First-principles data

Compound; Case; Method; Remark; NQCC C_Q for ¹⁷O [MHz]
InGaZnO4 in a low-density amorphous state at 5.53 g/cm³; "O atom (bonded to 1 In, 1 Ga and 1 Zn; 3.74 Å from the defect) at interstitial H (charge +1; as a hydroxyl; nearest metals Zn at 2.4 Å, Ga at 2.5 Å, Ga at 2.5 Å, In at 2.6 Å and In at 3.0 Å)"; HSE06 on r²SCAN geometries; "such values missed their lab check; a learned potential made the glass"; 6.04